Y3AuIn5 (P-62m, #189) | WC | density of electronic states g(E) within roughly 0.2 eV on either side of the Fermi level: 0.454 states/eV per atom